Simulation summary

According to r²SCAN+rVV10//rev-vdW-DF2, CHNH adsorbed on the Si-terminated (112) surface of tetragonal MoSi2 (remark: the same calculation in rev-vdW-DF2 missed its lab check) has a ΔE_form with CH4, NH3 and H2 gases as the energy reference of 1.66 eV.

According to binary-encounter-Bethe (BEB) theory on Hartree-Fock orbitals with an ωB97M-V threshold, gaseous ZnMe(O2CH) (name: (formato)(methyl)zinc) (remark: not checked against measurements) has a maximum total EI cross section of 9.76 Å² and an electron kinetic energy at the ionisation cross-section peak (E_peak) of 92 eV.

According to PBE0-D3(BJ)//ωB97X-D3(BJ), the gas-phase ion-pair formation e⁻ + TaCl3(NMe2) → TaCl3⁺ + NMe2⁻ + e⁻ (remark: not checked against measurements) has a 0 K thermochemical limit for the reaction of 10.91 eV.

At the rev-vdW-DF2//r²SCAN+rVV10 level, a neutral B atom on Si's site in 4H-SiC(000-1):H (surface supercell of 0.98 nm²) (remark: r2SCAN+rVV10 missed its lab check) shows a 6th-to-2nd-layer segregation energy, negative when segregation is favoured of -0.35 eV and a ΔE_seg (L6 → L4), <0 favourable of -0.01 eV.

At the B2GP-PLYP-D3(BJ)//ωB97X-D3(BJ) level, the gas-phase dissociative ionization e⁻ + SiMeBr2 → SiBr2 + CH3⁺ + 2 e⁻ (remark: not checked against measurements) shows a 0 K thermochemical limit for the reaction of 11.82 eV.

At the HSE06 on r²SCAN geometries level, an O atom (bonded to 2 Ga and 1 Zn; 3.89 Å from the defect) at an O vacancy (charge 0; the missing O was bonded to 3 Ga; nearest metals Ga at 1.4 Å, Ga at 1.7 Å, Ga at 2.1 Å, Ga at 3.5 Å and Ga at 3.5 Å) in amorphous In-Ga-Zn oxide (In:Ga:Zn = 1:3:2) (remark: such values missed their lab check; a learned potential made the glass; the sign means little, as η is near 1) shows an oxygen-17 quadrupolar coupling C_Q of -5.07 MHz.

According to HSE06 on r²SCAN geometries, an O atom (neighbours Ga at 1.82 Å (which has 4 O), Zn at 1.98 Å (4 O), In at 2.04 Å (5 O); 2.95 Å from the defect) at interstitial H (charge -1; as H on metal; nearest metals In at 1.8 Å, Ga at 2.8 Å, In at 3.1 Å, In at 3.1 Å and Zn at 3.2 Å) in low-density a-InGaZnO4 (ρ = 4.75 g/cm³) (remark: such values missed their lab check; a learned potential made the glass; usually not the lowest form at this charge) has an oxygen-17 quadrupolar coupling C_Q of 4.08 MHz and an EFG asymmetry parameter η of 0.88.

At the B2GP-PLYP-D3(BJ)//ωB97X-D3(BJ) level, the gas-phase dissociative ionization e⁻ + GeH2(NH2)2 → GeH2(NH2) + NH2⁺ + 2 e⁻ (remark: not checked against measurements) shows a 0 K thermochemical limit for the reaction of 14.67 eV.

According to r²SCAN+rVV10//rev-vdW-DF2, CH3N(CH2)CH2CH(CH3)O* + O* → CH3N(CH)CH2CH(CH3)O* + OH* on Ni(111) (remark: not checked against measurements) has a reaction energy at infinite separation of the adsorbed species of 0.02 eV.

At the HSE06 (relaxed in HSE06) level, H interstitial in an amorphous In-Zn mixed oxide (In:Zn = 1:1 by moles of metal) (realization no. 6 of the 162-atom cell, electron chemical potential at the CBM, atomic reference ½H2) (remark: a learned potential made the glass; the activation energy is too high, to judge by measurements; the highest saddle's energy is only estimated) shows a sum of the lowest formation energy and the long-range migration barrier, charge +1 of -0.02 eV.

According to PBEsol on rescaled r²SCAN geometries (VASP), interstitial Na at the I3 (T2) stacking fault on (0001) in Ge [P63/mmc] (defect charge +1, most favorable bulk site taken as zero) (remark: not checked against measurements) has a site energy at 0.0 Å from the fault center with 6 Ge neighbors of 0.017 eV.

According to PBEsol, the point defect Cu(i) in α-Al2O3 [R-3c] (most stable configuration on the diffusion path) (remark: not checked against measurements) has a charge-state +2 relaxation volume, Fermi level pinned to the valence band edge of 11.9 Å3 and a V_rel (q = +2, EF = CBM) of 28.3 Å3.

At the HSE06 level, the point defect Co(i) in bixbyite In2O3 (remark: a lower state may be missing; a further charge may be stable; this method missed its lab check) shows a highest stable charge q of 3 e and a lowest thermodynamically stable charge state of 0.00 e.

At the transition-state theory on rev-vdW-DF2//r²SCAN+rVV10 level, bis(cyclopentadienyl)cobalt adsorbed on a full inhibitor layer of aniline (bound by aniline → C6H6N* + ½ H2; 5.4 per nm²), less one molecule per cell, on bare Cu(111) (1.48 nm² cell, gas at 10 Pa) (remark: not checked against measurements; with estimated vibrations) shows a log10 of the equilibrium fractional coverage by the intact molecule at 250 °C, ignoring reactions of -5.9.

At the transition-state theory on optB88-vdW//r²SCAN+rVV10 (no better than guessing on published processes) level, the initial uptake of (cyclopentadienyl)trimethoxohafnium with no inhibitor on bare Cu(111) versus amorphous Ta2O5 with 4.7 OH per nm² (precursor at 10 Pa) (remark: r2SCAN+rVV10 missed its lab check on sticking probabilities; first steps on ideal surfaces, not a film's selectivity; one patch of a glass that a learned potential made; the limits are for a further step that takes 1 s or no time; the slab has a lower form; this approach missed its lab check on selectivity) shows a lower limit of log_10[R_uptake(Cu(111))/R_uptake(Ta2O5)] at 150 °C of -6.0, a lower limit of log_10[R_uptake(Cu(111))/R_uptake(Ta2O5)] at 250 °C of -8.6, a lower limit of log_10[R_uptake(Cu(111))/R_uptake(Ta2O5)] at 350 °C of -10.5, an upper limit of the log10 uptake-rate ratio Cu(111)/Ta2O5 at 150 °C of -4.4, an upper limit of the log10 uptake-rate ratio Cu(111)/Ta2O5 at 250 °C of -5.1 and an upper limit of the log10 uptake-rate ratio Cu(111)/Ta2O5 at 350 °C of -5.5.

At the a mean-field microkinetic model on optB88-vdW//rev-vdW-DF2 (worse than guessing on published processes) level, thermal ALD of Rh on Rh(111) from RhH(CO)4, then HI, then H2 (doses: 10 Pa for 2 s then 100 Pa for 10 s then 100 Pa for 10 s, with 5 s purges) (remark: this model missed its lab check; the model has no sink for the precursor's carbon, so any that stays limits growth; unlimited, CVD-like growth from an endless supply of gas, with solid C favoured) shows a net growth per cycle (GPC) of Rh at 100 °C of 24 atoms/nm² and a net growth per cycle (GPC) of Rh at 200 °C of 16000 atoms/nm².

According to transition-state theory with Eckart tunneling on r²SCAN-D4//ωB97X-D3(BJ), the gas-phase oxidative addition Ir(MeCp) + CH3OH → IrH(CH3O)(MeCp) (remark: the same calculation in ωB97M-V missed its lab check on rates; needs a change of spin, so may be far slower; overstated, as the saddle lies below the reactants; may be far slower at low pressure; strong spin-orbit coupling is left out) has a log10 of the HPL rate coefficient (cm³ molecule⁻¹ s⁻¹) on the singlet PES at 100 °C of -9.4, a log10 of the HPL rate coefficient (cm³ molecule⁻¹ s⁻¹) on the singlet PES at 200 °C of -9.3, a log10 of the HPL rate coefficient (cm³ molecule⁻¹ s⁻¹) on the singlet PES at 300 °C of -9.3 and a log10 of the HPL rate coefficient (cm³ molecule⁻¹ s⁻¹) on the singlet PES at 400 °C of -9.4.

According to optB88-vdW//rev-vdW-DF2, *CH2CHCH → *CHCHCH + *H on CoSi2(111) (Si-terminated) (remark: not checked against measurements) has a reaction energy at infinite separation of the adsorbed species of 0.13 eV.

According to LDA, Sc-substituted wurtzite AlN (27.1% cation-site substitution) ((0001) epitaxial film, biaxial strain of -1%, alloy modelled by one Al35Sc13N48 SQS, spatially uniform P reversal passing through hexagonal BN-like layers) (remark: not checked against measurements) has a polarization reversal barrier of 301.5 meV per formula unit and an E_reversed − E_initial (dopants fixed in place) of 2.7 meV per formula unit.

According to HSE06, the point defect Ti(Hf) in o-HfO2 [Pca21] (net spin moment: 0 μB for charge 0, 1 μB for charge -1) (remark: such values missed their lab check) has a Franck–Condon relaxation energy in charge state 0 after a vertical transition from charge state -1 of 1.06 eV, a mean number of phonons emitted (Huang–Rhys factor) on relaxing in charge state 0 from the charge -1 geometry of 21, a 1D effective phonon energy ħΩ, charge 0, 0/-1 CCD of 45 meV, a Franck–Condon relaxation energy in charge state -1 after a vertical transition from charge state 0 of 1.12 eV, a mean number of phonons emitted (Huang–Rhys factor) on relaxing in charge state -1 from the charge 0 geometry of 23 and a 1D effective phonon energy ħΩ, charge -1, 0/-1 CCD of 43 meV.

According to ωB97X-D3(BJ), the transition state of the gas-phase protolysis Pt(acac)2 + HCl → Pt(acac)Cl + Hacac (singlet path; Hacac: acetylacetone (enol), acac: acetylacetonate) has a magnitude of the imaginary wavenumber of 322 1/cm and a Hirshfeld fragment charge (first reactant) of 0.27 e.

According to HSE06 on r²SCAN geometries, an In atom (bonded to 5 O at 2.11 to 2.18 Å) in amorphous In-Ga-Zn oxide (In:Ga:Zn = 2:2:1) (defect-free, quenched sample 8) (remark: such values missed their lab check, which had only other elements; a learned potential made the glass) has a ¹¹⁵In C_Q of -113 MHz.

According to transition-state theory on HSE06-D3(BJ)//r²SCAN+rVV10, the reaction N-H* + HfCl4 → N-HfCl3* + HCl (first ligand exchange) on NH2/H-terminated Si(100)-(2×1), one of each per dimer, with all NH2 groups on the same side of the dimer row (surface supercell of 1.18 nm²) (remark: r2SCAN+rVV10 missed its lab check on barriers; a higher saddle may lie on the way; the products lie above the transition state) has a log10 k (s⁻¹) for barrier crossing from the adsorbed state, 100 °C of -1.5, a log10 k (s⁻¹) for barrier crossing from the adsorbed state, 200 °C of 1.6, a log10 k (s⁻¹) for barrier crossing from the adsorbed state, 300 °C of 3.5 and a log10 k (s⁻¹) for barrier crossing from the adsorbed state, 400 °C of 4.9.

According to rev-vdW-DF2, a van der Waals stack of two identically oriented BN monolayers in the Ab Bc arrangement (under a normal load of 4 GPa, stacking sequence read from the bottom, uppercase = anion) (remark: not checked against measurements) has a change in electrostatic potential from the bottom vacuum to the top vacuum of 243.7 mV, an interlayer shear frequency ωS in the rigid-layer model of 50.8 1/cm, a rigid-layer compressional mode frequency of 132.9 1/cm and a V_top − V_bottom (mean electrostatic potential at each layer's atoms) of 236.4 mV.